Relaxed structures from a DFT study of Y in place of Ga at the 180° domain wall on (11-20) in wurtzite GaN

They can include metastable forms and reference structures, such as a clean host or a free molecule. Learned potentials proposed many of the starting structures, and made any amorphous part.

The defect with the wall at one place (Ga119N120Y), relaxed in r2SCAN+rVV10:
240
Lattice="10.3488 0 0 0 11.0052 0 0.0009 2.7505 23.9383" pbc="T T T"
N 0.267 4.855 0.85
N 5.439 4.856 0.848
N 2.854 8.536 0.849
N 5.44 10.358 0.85
N 2.854 3.034 0.852
N 8.025 3.037 0.856
Ga 4.83 3.052 0.858
Ga 10.001 3.053 0.869
Ga 2.243 4.837 0.854
Ga 7.414 4.84 0.856
N 8.027 8.539 0.85
Ga 4.83 8.554 0.855
Ga 10.003 8.555 0.859
Ga 2.244 10.339 0.857
Ga 7.416 10.341 0.857
N 0.268 10.355 0.856
N 2.865 0.282 2.416
Ga 4.806 0.28 2.41
N 8.039 0.283 2.416
Ga 9.981 0.28 2.411
N 0.278 2.103 2.421
Ga 2.219 2.106 2.411
N 5.451 2.105 2.417
Ga 7.392 2.107 2.413
N 2.865 5.785 2.413
Ga 4.806 5.783 2.408
N 8.039 5.786 2.414
Ga 9.98 5.784 2.406
N 0.278 7.607 2.416
Ga 2.219 7.609 2.409
N 5.451 7.608 2.415
Ga 7.393 7.611 2.409
N 2.859 3.027 3.999
Ga 4.806 3.031 3.999
N 8.034 3.028 4
Ga 9.981 3.031 3.999
N 0.272 4.862 3.991
Ga 2.219 4.858 3.994
N 5.447 4.862 3.995
Ga 7.393 4.859 3.995
N 2.859 8.529 3.997
Ga 4.806 8.534 3.998
N 8.034 8.531 3.997
Ga 9.981 8.534 3.997
N 0.272 10.364 3.998
Ga 2.219 10.361 3.998
N 5.447 10.365 3.998
Ga 7.393 10.362 3.998
N 0.278 2.103 5.578
Ga 2.219 2.105 5.586
N 5.452 2.104 5.581
Ga 7.393 2.107 5.587
N 2.867 5.785 5.575
Ga 4.807 5.783 5.583
N 8.039 5.786 5.577
Ga 9.98 5.783 5.575
N 0.277 7.608 5.578
Ga 2.219 7.609 5.586
N 5.452 7.608 5.581
Ga 7.393 7.611 5.585
N 2.865 11.286 5.58
Ga 4.806 11.285 5.587
N 8.039 11.288 5.581
Ga 9.981 11.285 5.585
N 2.855 3.03 7.146
Ga 4.83 3.049 7.141
N 8.027 3.037 7.146
Ga 10.003 3.051 7.134
Ga 2.249 4.834 7.132
Ga 7.414 4.839 7.135
N 0.274 4.85 7.122
N 5.438 4.854 7.143
N 2.854 8.536 7.146
N 8.026 8.54 7.144
Ga 4.83 8.554 7.141
Ga 10.001 8.556 7.135
Ga 2.244 10.339 7.14
Ga 7.415 10.342 7.14
N 0.268 10.356 7.141
N 5.439 10.358 7.148
Ga 2.921 2.084 8.842
N 4.896 2.103 8.838
Ga 8.095 2.087 8.839
N 10.07 2.098 8.823
Ga 0.335 5.806 8.802
N 2.312 5.785 8.826
Ga 5.505 5.803 8.836
N 7.478 5.789 8.826
Ga 2.922 7.588 8.841
N 4.896 7.607 8.836
Ga 8.093 7.59 8.838
N 10.07 7.606 8.826
Ga 0.332 11.301 8.834
N 2.309 11.285 8.836
Ga 5.508 11.305 8.843
N 7.483 11.289 8.835
N 10.058 4.856 10.338
Ga 0.353 3.032 10.376
N 2.296 3.033 10.401
Ga 5.531 3.033 10.396
N 7.473 3.035 10.401
Ga 2.942 4.857 10.387
N 4.882 4.856 10.396
Ga 8.119 4.861 10.38
Ga 0.356 8.527 10.388
N 2.297 8.532 10.403
Ga 5.531 8.533 10.397
N 7.473 8.534 10.4
N 10.058 10.346 10.388
Ga 2.946 10.356 10.395
N 4.886 10.357 10.403
Ga 8.116 10.358 10.393
N 10.064 2.082 11.944
Ga 0.353 5.764 11.919
Ga 2.943 2.107 11.985
N 4.888 2.11 11.984
Ga 8.118 2.102 11.981
N 2.308 5.773 11.987
Ga 5.529 5.788 11.975
N 7.466 5.79 11.961
Ga 2.936 7.612 11.993
N 4.883 7.617 11.989
Ga 8.12 7.615 11.989
N 10.073 7.613 11.993
Ga 0.361 11.28 11.96
N 2.308 11.278 11.984
Ga 5.527 11.283 11.989
N 7.472 11.279 11.981
N 9.99 4.745 13.366
Ga 0.351 2.98 13.528
Ga 8.077 4.831 13.523
N 2.308 3.027 13.577
Ga 5.528 3.008 13.579
N 7.466 2.997 13.577
Ga 2.995 4.854 13.566
N 4.942 4.856 13.571
N 2.308 8.533 13.585
Ga 5.529 8.543 13.567
N 7.467 8.547 13.558
Ga 0.352 8.596 13.562
Ga 2.941 10.373 13.581
N 4.888 10.374 13.581
Ga 8.117 10.378 13.573
N 10.065 10.418 13.557
Ga 2.934 2.112 15.174
N 4.883 2.109 15.174
Ga 8.12 2.11 15.174
N 10.072 2.131 15.174
Y 0.286 5.775 15.174
N 2.487 5.778 15.174
Ga 5.558 5.779 15.174
N 7.555 5.777 15.174
Ga 2.995 7.631 15.174
N 4.943 7.628 15.174
Ga 8.078 7.679 15.174
N 9.992 7.856 15.174
Ga 0.349 11.294 15.174
N 2.299 11.282 15.174
Ga 5.53 11.282 15.174
N 7.482 11.278 15.174
Ga 0.352 2.98 16.82
N 2.308 3.027 16.771
Ga 5.529 3.008 16.769
N 7.467 2.997 16.771
Ga 8.078 4.83 16.824
Ga 2.996 4.854 16.781
N 4.943 4.857 16.777
N 2.308 8.533 16.762
Ga 5.529 8.543 16.78
N 7.467 8.547 16.79
Ga 0.353 8.597 16.785
Ga 2.942 10.373 16.767
N 4.888 10.374 16.767
Ga 8.118 10.377 16.775
N 10.066 10.418 16.791
N 9.99 4.745 16.981
Ga 0.353 5.763 18.43
N 2.309 5.774 18.359
Ga 5.529 5.786 18.376
N 7.467 5.79 18.387
Ga 2.936 7.614 18.357
N 4.883 7.616 18.359
Ga 8.12 7.616 18.362
N 10.074 7.612 18.354
Ga 0.361 11.278 18.391
N 2.308 11.279 18.363
Ga 5.526 11.281 18.362
N 7.473 11.279 18.367
Ga 2.942 13.114 18.366
N 4.888 13.114 18.364
Ga 8.118 13.108 18.37
N 10.064 13.086 18.404
Ga 5.531 3.03 19.947
N 2.303 8.526 19.949
Ga 5.531 8.53 19.946
Ga 2.946 10.359 19.948
N 4.892 10.362 19.949
Ga 8.116 10.359 19.95
Ga 0.353 3.03 19.966
N 2.302 3.027 19.951
N 7.479 3.03 19.951
Ga 2.943 4.859 19.954
N 4.889 4.862 19.956
Ga 8.12 4.862 19.963
N 10.066 4.862 20.013
Ga 0.356 8.524 19.954
N 7.479 8.527 19.952
N 10.064 10.351 19.964
N 2.302 5.784 21.541
Ga 5.531 5.782 21.545
N 7.471 5.785 21.545
Ga 2.946 7.609 21.54
N 4.887 7.608 21.532
Ga 8.118 7.608 21.543
N 10.06 7.606 21.541
Ga 0.357 11.281 21.547
N 2.299 11.285 21.532
Ga 5.532 11.285 21.538
N 7.473 11.287 21.534
Ga 2.945 13.11 21.54
N 4.886 13.11 21.532
Ga 8.119 13.111 21.542
N 10.06 13.105 21.546
Ga 0.361 5.785 21.578
Ga 0.334 3.048 23.102
N 2.311 3.032 23.1
Ga 5.509 3.05 23.093
N 7.484 3.034 23.101
Ga 2.924 4.834 23.098
Ga 8.096 4.838 23.102
N 10.072 4.85 23.124
N 4.898 4.853 23.103
N 2.31 8.537 23.099
N 7.484 8.539 23.1
Ga 0.334 8.556 23.097
Ga 5.508 8.554 23.092
Ga 2.922 10.34 23.093
Ga 8.095 10.341 23.095
N 4.897 10.358 23.098
N 10.071 10.357 23.105

The defect with the wall at one place (Ga119N120Y), relaxed in r2SCAN+rVV10:
240
Lattice="10.3488 0 0 0 11.0052 0 0.0009 2.7505 23.9383" pbc="T T T"
N 2.861 3.036 0.841
N 8.034 3.032 0.842
Ga 10.011 3.047 0.84
Ga 4.836 3.051 0.849
N 0.273 4.849 0.828
Ga 2.248 4.839 0.845
Ga 7.423 4.836 0.847
N 5.447 4.855 0.843
N 2.865 8.541 0.831
N 8.032 8.537 0.832
Ga 4.838 8.555 0.842
Ga 10.009 8.558 0.808
Ga 2.251 10.342 0.843
Ga 7.422 10.34 0.846
N 0.274 10.358 0.832
N 5.447 10.359 0.842
N 0.286 7.608 2.343
N 2.871 0.28 2.405
Ga 4.813 0.279 2.403
N 8.047 0.278 2.408
N 0.286 2.093 2.394
Ga 2.227 2.105 2.399
N 5.458 2.104 2.408
Ga 7.398 2.103 2.4
N 2.87 5.787 2.406
Ga 4.812 5.784 2.402
N 8.048 5.784 2.406
Ga 9.99 5.784 2.382
Ga 2.225 7.613 2.385
N 5.462 7.608 2.402
Ga 7.401 7.609 2.393
Ga 9.987 11.279 2.393
N 0.28 4.833 3.949
Ga 9.991 8.516 3.924
N 2.871 3.026 3.986
Ga 4.817 3.03 3.994
N 8.036 3.025 3.99
Ga 9.982 3.026 3.965
Ga 2.225 4.853 3.987
N 5.456 4.862 3.99
Ga 7.401 4.859 3.991
N 2.878 8.541 3.967
Ga 4.815 8.539 3.98
N 8.036 8.525 3.993
N 0.271 10.365 3.998
Ga 2.224 10.366 3.994
N 5.461 10.369 3.994
Ga 7.408 10.364 3.999
N 0.354 7.497 5.371
Ga 9.993 5.732 5.533
Ga 2.267 7.583 5.529
Ga 2.227 2.125 5.578
N 5.456 2.12 5.587
Ga 7.403 2.12 5.586
N 0.279 2.165 5.563
N 2.877 5.749 5.582
Ga 4.816 5.76 5.584
N 8.036 5.779 5.582
N 5.402 7.608 5.576
Ga 7.349 7.606 5.571
N 2.877 11.299 5.563
Ga 4.815 11.295 5.573
N 8.036 11.285 5.59
Ga 9.992 11.348 5.567
N 2.863 3.025 7.18
Ga 4.814 3.029 7.18
N 8.045 3.029 7.179
Ga 9.994 3.04 7.179
N 0.272 4.883 7.179
Ga 2.225 4.862 7.18
N 5.461 4.861 7.18
Ga 7.409 4.864 7.18
N 2.79 8.53 7.18
Ga 4.787 8.531 7.179
N 7.857 8.53 7.179
Y 10.058 8.527 7.179
Ga 2.266 10.431 7.18
N 5.402 10.381 7.18
Ga 7.349 10.383 7.179
N 0.353 10.608 7.179
Ga 2.226 2.124 8.78
N 5.456 2.121 8.772
Ga 7.403 2.12 8.772
N 0.279 2.165 8.796
N 2.877 5.749 8.776
Ga 9.992 5.732 8.825
Ga 4.815 5.761 8.775
N 8.036 5.779 8.777
Ga 2.267 7.582 8.829
N 5.402 7.608 8.783
Ga 7.349 7.606 8.786
N 2.877 11.299 8.795
Ga 4.815 11.295 8.786
N 8.036 11.285 8.768
Ga 9.992 11.349 8.79
N 0.354 7.497 8.986
N 2.871 3.026 10.373
Ga 4.818 3.028 10.368
N 8.036 3.026 10.369
Ga 9.984 3.025 10.396
N 0.28 4.833 10.409
Ga 2.227 4.855 10.375
N 5.456 4.861 10.369
Ga 7.402 4.861 10.371
N 2.878 8.542 10.392
Ga 4.816 8.537 10.381
N 8.036 8.526 10.365
Ga 9.992 8.515 10.436
N 0.271 10.364 10.36
Ga 2.224 10.368 10.367
N 5.461 10.368 10.364
Ga 7.409 10.366 10.363
N 0.28 2.098 11.969
Ga 2.228 2.106 11.955
N 5.452 2.109 11.954
Ga 7.399 2.106 11.953
N 2.865 5.781 11.957
Ga 4.814 5.782 11.952
N 8.043 5.779 11.957
Ga 9.992 5.782 11.972
N 0.279 7.614 12.018
Ga 2.225 7.614 11.969
N 5.456 7.614 11.961
Ga 7.402 7.611 11.959
N 2.865 11.279 11.957
Ga 4.814 11.282 11.951
N 8.041 11.278 11.954
Ga 9.989 11.276 11.96
N 2.872 3.033 13.539
Ga 4.813 3.031 13.544
N 8.046 3.031 13.537
Ga 2.226 4.858 13.547
N 5.458 4.857 13.537
Ga 7.4 4.857 13.546
N 8.043 8.536 13.546
N 0.285 10.358 13.547
Ga 2.227 10.36 13.549
N 5.458 10.36 13.537
Ga 7.399 10.361 13.545
Ga 9.988 3.028 13.552
N 0.285 4.852 13.552
N 2.874 8.537 13.551
Ga 4.814 8.534 13.55
Ga 9.983 8.537 13.583
N 0.273 2.103 15.111
Ga 2.249 2.088 15.1
N 5.447 2.104 15.103
Ga 7.423 2.086 15.098
N 2.861 5.786 15.106
Ga 4.836 5.801 15.099
N 8.034 5.784 15.106
Ga 10.011 5.8 15.108
N 0.273 7.602 15.129
Ga 2.249 7.589 15.108
N 5.447 7.605 15.108
Ga 7.42 7.586 15.103
N 2.861 11.29 15.106
Ga 4.836 11.306 15.097
N 8.034 11.288 15.104
Ga 10.011 11.307 15.102
N 2.317 3.036 16.794
N 7.49 3.033 16.793
Ga 0.341 3.052 16.802
Ga 5.515 3.051 16.799
Ga 2.928 4.838 16.8
Ga 8.101 4.836 16.801
N 4.904 4.855 16.794
N 10.076 4.853 16.799
N 2.319 8.54 16.8
N 7.49 8.536 16.796
Ga 0.343 8.555 16.812
Ga 5.514 8.554 16.801
Ga 2.93 10.342 16.799
Ga 8.101 10.339 16.798
N 4.905 10.358 16.792
N 10.077 10.357 16.794
Ga 0.364 11.286 18.35
Ga 0.363 5.782 18.355
N 2.305 5.785 18.36
Ga 5.538 5.782 18.354
N 7.479 5.784 18.36
Ga 2.952 7.609 18.356
N 4.893 7.607 18.361
Ga 8.125 7.609 18.355
N 10.066 7.606 18.365
N 2.305 11.289 18.358
Ga 5.538 11.285 18.351
N 7.479 11.287 18.357
Ga 2.951 13.113 18.353
N 4.893 13.11 18.359
Ga 8.125 13.111 18.352
N 10.067 13.11 18.36
Ga 0.363 3.031 19.941
N 2.311 3.028 19.941
Ga 5.538 3.031 19.942
N 7.485 3.026 19.941
Ga 2.951 4.859 19.942
N 4.898 4.862 19.942
Ga 8.125 4.858 19.942
N 10.072 4.862 19.942
Ga 0.363 8.533 19.943
N 2.311 8.53 19.943
Ga 5.538 8.533 19.943
N 7.485 8.529 19.943
Ga 2.951 10.362 19.939
N 4.898 10.365 19.939
Ga 8.125 10.361 19.938
N 10.072 10.364 19.934
Ga 0.364 5.782 21.529
N 2.305 5.785 21.524
Ga 5.538 5.782 21.531
N 7.479 5.783 21.524
Ga 2.951 7.61 21.531
N 4.892 7.606 21.525
Ga 8.125 7.607 21.53
N 10.066 7.605 21.522
Ga 0.364 11.285 21.519
N 2.305 11.288 21.521
Ga 5.537 11.285 21.527
N 7.478 11.287 21.519
Ga 2.951 13.113 21.529
N 4.892 13.11 21.524
Ga 8.125 13.111 21.53
N 10.067 13.11 21.522
N 2.318 3.037 23.088
N 7.491 3.033 23.09
Ga 0.343 3.053 23.079
Ga 5.515 3.051 23.085
Ga 2.929 4.839 23.084
Ga 8.101 4.836 23.084
N 4.905 4.855 23.092
N 10.076 4.853 23.085
N 2.318 8.539 23.089
N 7.49 8.533 23.09
Ga 0.342 8.553 23.078
Ga 5.514 8.552 23.085
Ga 2.93 10.342 23.079
Ga 8.095 10.336 23.076
N 4.907 10.356 23.087
N 10.07 10.353 23.066

The defect with the wall at one place (Ga119N120Y), relaxed in r2SCAN+rVV10:
240
Lattice="10.3488 0 0 0 11.0052 0 0.0009 2.7505 23.9383" pbc="T T T"
N 2.855 3.034 0.843
N 8.028 3.035 0.844
Ga 10.004 3.052 0.849
Ga 2.244 4.837 0.85
N 0.268 4.853 0.845
N 5.441 4.854 0.845
N 2.855 8.537 0.845
N 8.028 8.538 0.847
Ga 2.243 10.34 0.847
Ga 7.416 10.34 0.848
N 0.268 10.356 0.837
N 5.441 10.357 0.842
Ga 4.83 3.051 0.85
Ga 7.417 4.838 0.851
Ga 4.83 8.553 0.851
Ga 10.004 8.554 0.852
N 2.866 0.282 2.405
Ga 4.807 0.28 2.401
N 8.04 0.283 2.406
Ga 9.981 0.28 2.391
N 0.279 2.104 2.407
Ga 2.22 2.106 2.402
N 5.453 2.105 2.41
Ga 7.394 2.107 2.403
N 2.866 5.783 2.409
Ga 4.808 5.781 2.404
N 8.04 5.784 2.41
Ga 9.982 5.782 2.402
N 0.28 7.605 2.407
Ga 2.221 7.608 2.403
N 5.453 7.606 2.411
Ga 7.394 7.609 2.405
N 2.861 3.026 3.991
Ga 4.808 3.03 3.994
N 8.035 3.028 3.992
Ga 9.982 3.032 3.988
N 0.273 4.862 3.989
Ga 2.22 4.857 3.991
N 5.448 4.862 3.993
Ga 7.395 4.859 3.994
N 2.861 8.527 3.993
Ga 4.808 8.531 3.994
N 8.035 8.529 3.992
Ga 9.983 8.531 3.987
N 0.275 10.361 3.97
Ga 2.221 10.359 3.986
N 5.449 10.363 3.988
Ga 7.394 10.36 3.986
Ga 9.982 11.285 5.549
N 0.278 2.102 5.567
Ga 2.22 2.104 5.578
N 5.454 2.105 5.578
Ga 7.395 2.108 5.581
N 2.868 5.782 5.573
Ga 4.809 5.781 5.583
N 8.04 5.784 5.579
Ga 9.982 5.779 5.578
N 0.278 7.603 5.568
Ga 2.219 7.606 5.58
N 5.455 7.606 5.577
Ga 7.396 7.611 5.583
N 2.871 11.287 5.565
Ga 4.81 11.285 5.574
N 8.039 11.289 5.567
N 2.85 3.025 7.142
Ga 4.824 3.047 7.14
N 8.032 3.034 7.141
Ga 10.005 3.045 7.129
N 0.276 4.841 7.126
Ga 2.251 4.831 7.131
Ga 7.415 4.836 7.138
N 5.437 4.851 7.145
N 2.856 8.53 7.141
N 8.027 8.546 7.142
Ga 4.831 8.55 7.137
Ga 10.004 8.559 7.123
Ga 2.259 10.336 7.123
Ga 7.411 10.347 7.126
N 0.289 10.354 7.081
N 5.433 10.356 7.136
Ga 2.909 2.084 8.843
N 4.882 2.107 8.84
Ga 8.097 2.095 8.841
N 10.079 2.106 8.839
Ga 0.34 5.793 8.81
N 2.316 5.777 8.829
Ga 5.504 5.8 8.84
N 7.476 5.785 8.83
Ga 2.923 7.583 8.837
N 4.894 7.603 8.833
Ga 8.098 7.583 8.83
N 10.072 7.573 8.789
Ga 0.321 11.293 8.762
N 2.31 11.278 8.832
Ga 5.502 11.313 8.826
N 7.462 11.309 8.813
N 9.978 10.241 10.175
Ga 0.353 8.486 10.343
Ga 8.074 10.33 10.34
N 2.301 3.033 10.412
Ga 5.529 3.043 10.389
Ga 0.353 3.094 10.384
N 7.461 3.051 10.386
Ga 2.942 4.864 10.401
N 4.882 4.865 10.409
Ga 8.119 4.872 10.395
N 10.059 4.907 10.385
N 2.301 8.533 10.402
Ga 5.529 8.514 10.399
N 7.461 8.505 10.402
Ga 2.994 10.352 10.384
N 4.934 10.353 10.397
Ga 2.994 2.125 11.999
N 4.941 2.125 11.998
Ga 8.078 2.174 12
N 9.991 2.348 11.997
Ga 0.35 5.793 11.998
N 2.298 5.778 11.996
Ga 5.53 5.781 12
N 7.481 5.776 11.997
Ga 2.934 7.613 11.999
N 4.882 7.612 11.997
Ga 8.119 7.612 11.998
N 10.072 7.636 11.994
Y 0.282 11.272 11.988
N 2.484 11.278 11.995
Ga 5.556 11.282 11.999
N 7.553 11.279 11.996
N 2.307 3.03 13.585
Ga 5.528 3.04 13.603
N 7.466 3.045 13.613
Ga 0.351 3.092 13.607
Ga 2.94 4.87 13.589
N 4.887 4.871 13.59
Ga 8.117 4.875 13.597
N 10.065 4.915 13.612
Ga 0.351 8.483 13.641
N 2.307 8.529 13.594
Ga 5.527 8.511 13.592
N 7.466 8.5 13.594
Ga 8.077 10.334 13.646
Ga 2.993 10.357 13.602
N 4.941 10.358 13.6
N 9.99 10.249 13.8
Ga 2.935 2.111 15.179
N 4.883 2.113 15.182
Ga 8.119 2.113 15.184
N 10.073 2.11 15.177
Ga 0.36 5.775 15.213
N 2.308 5.776 15.186
Ga 5.526 5.778 15.185
N 7.472 5.776 15.19
Ga 2.942 7.611 15.188
N 4.887 7.611 15.187
Ga 8.117 7.605 15.192
N 10.063 7.583 15.225
N 2.308 11.277 15.182
Ga 5.528 11.288 15.198
N 7.466 11.292 15.209
Ga 0.352 11.266 15.251
Ga 0.354 3.02 16.779
N 2.302 3.025 16.771
Ga 5.529 3.026 16.771
N 7.478 3.025 16.774
N 10.063 4.848 16.785
Ga 2.944 4.858 16.773
N 4.891 4.859 16.772
Ga 8.114 4.858 16.774
Ga 0.351 8.531 16.79
N 2.301 8.53 16.773
Ga 5.529 8.531 16.772
N 7.478 8.532 16.773
Ga 2.941 10.363 16.778
N 4.887 10.363 16.778
Ga 8.118 10.366 16.787
N 10.064 10.363 16.833
Ga 2.943 2.11 18.36
N 4.891 2.109 18.358
Ga 8.115 2.109 18.363
Ga 0.354 5.775 18.366
N 2.304 5.778 18.358
Ga 5.529 5.778 18.359
N 7.477 5.779 18.36
Ga 2.942 7.612 18.36
N 4.891 7.611 18.358
Ga 8.116 7.612 18.362
N 10.064 7.606 18.372
Ga 0.358 11.283 18.396
N 2.306 11.283 18.366
Ga 5.528 11.28 18.365
N 7.475 11.282 18.371
N 10.064 13.113 18.367
Ga 0.356 3.03 19.947
N 2.304 3.027 19.946
Ga 5.531 3.029 19.943
N 7.478 3.027 19.948
Ga 2.944 4.859 19.943
N 4.891 4.861 19.945
Ga 8.117 4.859 19.945
N 2.304 8.528 19.947
Ga 5.53 8.53 19.944
N 7.478 8.529 19.948
Ga 2.945 10.361 19.948
N 4.891 10.362 19.95
N 10.065 4.86 19.952
Ga 0.356 8.529 19.952
Ga 8.117 10.361 19.952
N 10.064 10.36 19.97
Ga 0.358 5.782 21.538
N 2.3 5.783 21.528
Ga 5.532 5.782 21.535
N 7.473 5.784 21.529
Ga 2.945 7.608 21.536
N 4.886 7.606 21.529
Ga 8.119 7.608 21.537
N 10.06 7.605 21.535
Ga 0.359 11.285 21.548
N 2.3 11.286 21.532
Ga 5.532 11.284 21.538
N 7.473 11.287 21.534
Ga 2.946 13.111 21.534
N 4.887 13.109 21.527
Ga 8.119 13.111 21.536
N 10.061 13.109 21.53
N 2.312 3.034 23.092
N 7.484 3.034 23.093
Ga 0.336 3.051 23.086
Ga 5.509 3.05 23.087
Ga 2.923 4.837 23.087
Ga 8.096 4.837 23.088
N 4.899 4.854 23.094
N 10.072 4.853 23.095
N 2.311 8.536 23.094
N 7.485 8.536 23.095
Ga 0.335 8.552 23.091
Ga 5.509 8.552 23.089
Ga 2.923 10.339 23.09
Ga 8.096 10.339 23.092
N 4.898 10.355 23.096
N 10.072 10.354 23.101

The defect with the wall at one place (Ga119N120Y), relaxed in r2SCAN+rVV10:
240
Lattice="10.3488 0 0 0 11.0052 0 0.0009 2.7505 23.9383" pbc="T T T"
N 2.853 3.034 0.844
N 8.027 3.035 0.843
Ga 4.828 3.052 0.849
Ga 10.002 3.052 0.849
Ga 7.415 4.838 0.849
N 0.266 4.853 0.845
N 5.439 4.855 0.844
N 2.853 8.537 0.845
N 8.026 8.538 0.846
Ga 2.241 10.34 0.848
Ga 7.414 10.34 0.846
N 0.266 10.356 0.838
N 5.439 10.357 0.841
Ga 2.242 4.837 0.851
Ga 4.829 8.554 0.85
Ga 10.002 8.554 0.852
N 2.864 0.282 2.406
Ga 4.804 0.281 2.398
N 8.037 0.283 2.402
Ga 9.979 0.281 2.391
N 0.276 2.105 2.407
Ga 2.217 2.106 2.402
N 5.45 2.105 2.409
Ga 7.391 2.107 2.4
N 2.864 5.784 2.41
Ga 4.805 5.783 2.402
N 8.038 5.785 2.408
Ga 9.979 5.782 2.4
N 0.277 7.605 2.407
Ga 2.218 7.608 2.402
N 5.451 7.607 2.409
Ga 7.391 7.609 2.402
N 2.857 3.027 3.992
Ga 4.805 3.029 3.994
N 8.032 3.03 3.988
Ga 9.98 3.03 3.991
N 0.272 4.86 3.987
Ga 2.219 4.859 3.995
N 5.445 4.862 3.992
Ga 7.393 4.862 3.992
N 2.859 8.528 3.991
Ga 4.806 8.531 3.994
N 8.033 8.531 3.99
Ga 9.981 8.53 3.989
N 0.273 10.36 3.97
Ga 2.22 10.361 3.99
N 5.444 10.364 3.986
Ga 7.391 10.363 3.984
Ga 9.98 11.283 5.543
N 0.269 2.109 5.572
Ga 2.216 2.107 5.575
N 5.443 2.111 5.579
Ga 7.391 2.111 5.571
N 2.858 5.776 5.581
Ga 4.806 5.781 5.576
N 8.033 5.781 5.575
Ga 9.981 5.777 5.569
N 0.27 7.609 5.57
Ga 2.217 7.61 5.574
N 5.448 7.612 5.578
Ga 7.396 7.613 5.575
N 2.857 11.281 5.575
Ga 4.803 11.284 5.567
N 8.032 11.284 5.564
N 0.276 4.843 7.15
N 0.281 10.36 7.112
N 5.446 10.359 7.15
Ga 7.382 10.363 7.146
N 2.855 3.023 7.167
Ga 4.796 3.032 7.166
N 8.037 3.036 7.155
Ga 9.98 3.023 7.166
Ga 2.217 4.851 7.169
N 5.448 4.855 7.161
Ga 7.39 4.859 7.162
N 2.866 8.535 7.157
Ga 4.805 8.534 7.164
N 8.04 8.54 7.164
Ga 9.984 8.537 7.159
Ga 2.222 10.361 7.167
Ga 9.963 11.294 8.646
N 0.26 2.096 8.741
Ga 2.243 2.074 8.734
N 5.424 2.117 8.732
Ga 7.398 2.108 8.715
N 2.857 5.773 8.73
Ga 4.83 5.798 8.724
N 8.024 5.787 8.719
Ga 10 5.805 8.693
N 0.294 7.58 8.686
Ga 2.262 7.58 8.714
N 5.433 7.605 8.726
Ga 7.41 7.588 8.719
N 2.868 11.276 8.734
Ga 4.849 11.309 8.716
N 7.985 11.311 8.702
N 10 10.225 10.217
N 2.314 3.031 10.429
Ga 0.333 3.121 10.409
Ga 5.508 3.07 10.424
N 7.472 3.061 10.404
Ga 2.921 4.843 10.435
N 4.894 4.869 10.432
Ga 8.103 4.858 10.425
N 10.08 4.918 10.403
Ga 0.331 8.49 10.383
N 2.321 8.526 10.421
Ga 5.508 8.532 10.434
N 7.469 8.507 10.43
Ga 2.99 10.318 10.425
Ga 8.056 10.314 10.371
N 4.965 10.357 10.409
Ga 2.998 2.121 11.992
N 4.938 2.121 12.001
Ga 8.08 2.175 11.992
N 9.987 2.351 11.999
Ga 0.354 5.792 12
N 2.296 5.779 12.003
Ga 5.535 5.783 11.997
N 7.48 5.781 12.002
Ga 2.939 7.606 11.996
N 4.88 7.607 12.004
Ga 8.123 7.61 11.997
N 10.07 7.625 12.005
Y 0.292 11.283 11.986
N 2.488 11.278 11.998
Ga 5.564 11.285 11.993
N 7.552 11.286 11.998
N 2.31 3.026 13.585
Ga 5.531 3.041 13.607
N 7.468 3.043 13.612
Ga 0.355 3.093 13.611
Ga 2.945 4.865 13.594
N 4.891 4.871 13.591
Ga 8.12 4.872 13.601
N 10.067 4.914 13.616
Ga 0.355 8.484 13.646
N 2.311 8.526 13.595
Ga 5.532 8.513 13.596
N 7.469 8.5 13.596
Ga 8.082 10.332 13.647
Ga 2.997 10.352 13.607
N 4.944 10.36 13.598
N 9.995 10.25 13.797
Ga 2.937 2.109 15.18
N 4.885 2.112 15.183
Ga 8.121 2.113 15.183
N 10.075 2.108 15.177
Ga 0.362 5.774 15.215
N 2.31 5.774 15.187
Ga 5.529 5.778 15.186
N 7.475 5.776 15.191
Ga 2.944 7.609 15.189
N 4.89 7.611 15.188
Ga 8.12 7.605 15.193
N 10.066 7.583 15.227
N 2.31 11.275 15.183
Ga 5.531 11.287 15.197
N 7.469 11.292 15.208
Ga 0.354 11.265 15.251
Ga 0.356 3.019 16.78
N 2.304 3.023 16.771
Ga 5.531 3.025 16.772
N 7.48 3.024 16.774
N 10.065 4.847 16.787
Ga 2.946 4.856 16.775
N 4.893 4.858 16.773
Ga 8.116 4.857 16.776
Ga 0.353 8.53 16.792
N 2.303 8.529 16.775
Ga 5.531 8.53 16.773
N 7.48 8.532 16.775
Ga 2.943 10.362 16.78
N 4.89 10.363 16.778
Ga 8.12 10.365 16.788
N 10.066 10.362 16.833
Ga 2.944 2.109 18.361
N 4.892 2.109 18.359
Ga 0.355 5.774 18.368
N 2.305 5.777 18.359
Ga 5.53 5.777 18.36
N 7.479 5.778 18.36
Ga 2.943 7.611 18.362
N 4.892 7.611 18.359
Ga 8.117 7.611 18.363
N 10.065 7.606 18.373
Ga 0.359 11.282 18.397
N 2.307 11.282 18.367
Ga 5.529 11.28 18.365
N 7.476 11.282 18.371
Ga 8.116 13.114 18.363
N 10.066 13.112 18.368
Ga 0.357 3.03 19.948
N 2.305 3.026 19.946
Ga 5.531 3.029 19.943
N 7.479 3.027 19.947
Ga 2.944 4.859 19.945
N 4.892 4.861 19.946
Ga 8.118 4.859 19.945
N 2.304 8.528 19.948
Ga 5.531 8.53 19.945
N 7.478 8.528 19.948
Ga 2.946 10.36 19.949
N 10.065 4.86 19.953
Ga 0.356 8.528 19.953
N 4.892 10.362 19.95
Ga 8.117 10.361 19.952
N 10.065 10.359 19.97
Ga 0.357 5.782 21.539
N 2.299 5.783 21.529
Ga 5.532 5.782 21.535
N 7.473 5.783 21.529
Ga 2.945 7.607 21.537
N 4.886 7.606 21.529
Ga 8.119 7.607 21.537
N 10.06 7.604 21.535
Ga 0.358 11.284 21.548
N 2.3 11.286 21.532
Ga 5.532 11.285 21.538
N 7.472 11.287 21.534
Ga 2.945 13.11 21.535
N 4.886 13.109 21.527
Ga 8.119 13.111 21.536
N 10.06 13.108 21.53
N 2.311 3.034 23.093
N 7.483 3.035 23.092
Ga 0.335 3.051 23.086
Ga 5.508 3.051 23.086
Ga 2.921 4.837 23.088
Ga 8.095 4.837 23.088
N 4.897 4.854 23.093
N 10.071 4.853 23.096
N 2.31 8.536 23.095
N 7.483 8.536 23.094
Ga 0.334 8.552 23.091
Ga 5.508 8.553 23.088
Ga 2.922 10.338 23.09
Ga 8.095 10.339 23.091
N 4.897 10.356 23.095
N 10.071 10.354 23.101
